Simulation summary

* NaCdSb (space group Pnma): r2SCAN mean atomic volume 27 Å^3/atom
* MgCo6B6 (space group Cmmm): r2SCAN ΔHf -0.2 eV atom⁻¹
* LaMnNi₄ (space group F-43m), double counting: fixed, kelvin: 600: PBEsol+DMFT at 600 K with a fixed double counting magnetic-ion share of the DMFT DOS at the gap edge where that share is smaller (0 if gapless or if a wide band sets the gap) 0.0 %
* CuF₂·2H₂O (space group C2/m): r2SCAN+rVV10 ΔHf -1.4 eV atom⁻¹ [experiment: formation enthalpy = -274.5 kcal/mol for CuF2(H2O)2, or -1.323 eV/atom (298 K)]